Simulation summary

amorphous Al2O3 with 7.2 OH per nm², reaction HfCp2Me2 → Hf(C5H5)2Me* + Me* (HfCp2Me2 = bis(cyclopentadienyl)dimethylhafnium), 1.11 nm² cell by optB88-vdW//r²SCAN+rVV10 (remark: r2SCAN+rVV10 missed its lab check on barriers; one patch of a glass that a learned potential made; other bonds change too; the slab has a lower form) -> transition-state energy referenced to the reactants at infinite separation 0.17 eV
clean Ru(0001) surface, reaction Hf(NMe2)4 → Hf(NMe2)4* (between the inhibitors; Hf(NMe2)4 = tetrakis(dimethylamido)hafnium) at a full inhibitor layer of 1,2,4-triazole (bound by triazole → C2H3N3*; 3.8 per nm²), less one molecule per cell,, in-plane cell area 1.57 nm² by r²SCAN+rVV10 (remark: not checked against measurements; the inhibitors move aside, over an unknown barrier; the top may be a constrained point on the way into the layer) -> transition-state energy referenced to the reactants at infinite separation -0.95 eV, activation barrier relative to the adsorbed state 0.11 eV
bare TiN(100) surface, reaction [C2H3O2]* + MoOF4 → F* + [C2H3O2]MoOF3* at a full inhibitor layer of acetic acid (bound by AcOH → C2H3O2* + ½ H2; 5.6 per nm²), in-plane cell area 1.78 nm² by optB88-vdW//r²SCAN+rVV10 (remark: not checked against measurements) -> transition-state energy referenced to the reactants at infinite separation -0.61 eV, adsorbed-product state energy with respect to the isolated reactants -1.16 eV
a-SiO2 (4.1 OH/nm²), reaction MoF6 → MoF5* + F* at a full inhibitor layer of trimethoxy(propyl)silane (bound by Si(nPr)(OMe)3 + H* → SiC5H13O2* + CH4O; 2.8 per nm²), in-plane cell area 1.45 nm² by r²SCAN+rVV10 (remark: not checked against measurements; an inhibitor lifts off the surface, over an unknown barrier; an unconfirmed saddle; includes a rearrangement of the surface; one patch of a glass that a learned potential made; the slab has a lower form) -> transition-state energy referenced to the reactants at infinite separation 1.02 eV, activation barrier relative to the adsorbed state 1.35 eV
a-HfO2 (6.7 OH/nm²), reaction [C6H5S]* + Hf(NMe2)4 → NMe2* + [C6H5S]Hf(NMe2)3 (Hf(NMe2)4 = tetrakis(dimethylamido)hafnium) at a full inhibitor layer of benzenethiol (bound by PhSH + OH* → C6H5S* + H2O; 4.2 per nm²), less one molecule per cell,, in-plane cell area 1.19 nm² by rev-vdW-DF2//r²SCAN+rVV10 (remark: not checked against measurements; from a constrained structure, not a true saddle; one patch of a glass that a learned potential made; the true top may be higher) -> transition-state energy referenced to the reactants at infinite separation -0.49 eV, activation barrier relative to the adsorbed state 0.25 eV
amorphous Si3N4 with 4.3 NH2 and 4.3 NH per nm², reaction [C5H7O2]* + WF6 → F* + [C5H7O2]WF5 at a full inhibitor layer of acetylacetone (enol) (bound by Hacac + NH2* → C5H7O2* + NH3; 3.4 per nm²), less one molecule per cell,, 1.16 nm² cell by rev-vdW-DF2//r²SCAN+rVV10 (remark: not checked against measurements; from a constrained structure, not a true saddle; its edge-sharing tetrahedra may be unusually reactive; one patch of a glass that a learned potential made; the slab has a lower form) -> transition-state energy referenced to the reactants at infinite separation 2.19 eV, activation barrier relative to the adsorbed state 2.57 eV
clean W(110) surface, reaction MoOCl4 → MoOCl3* + Cl* at a full inhibitor layer of butylphosphonic acid (bound by BuPO3H2 → PC4H10O3* + ½ H2; 5.4 per nm²), less one molecule per cell,, in-plane cell area 1.48 nm² by r²SCAN+rVV10 (remark: not checked against measurements; the inhibitors move aside, over an unknown barrier; the reference layer relaxed to a lower form) -> transition-state energy referenced to the reactants at infinite separation -2.23 eV
clean Cu(111) surface, reaction Ta(NMe2)5 → C10H29N5Ta* + H* (by C-H scission; Ta(NMe2)5 = pentakis(dimethylamido)tantalum) at a full inhibitor layer of acetic acid (bound by AcOH → C2H3O2* + ½ H2; 6.7 per nm²), in-plane cell area 1.48 nm² by optB88-vdW//r²SCAN+rVV10 (remark: not checked against measurements; a higher saddle may lie on the way; the inhibitors move aside, over an unknown barrier) -> transition-state energy referenced to the reactants at infinite separation 2.12 eV, activation barrier relative to the adsorbed state 2.90 eV, ΔE‡ shift of the TS level by the inhibitor (inhibited − uninhibited, best site on each) 2.71 eV